Task: estimate the DFT-PBE result for Hf2O9Pb3Ti in P4/mmm.
Answer: volume per atom 13.8 Å^3/atom

Q: What does DFT-PBE give for CoMnPd in I4mm (remark: not the ground state)?
A: The total magnetic moment per atom is 1.89 μ_B/atom.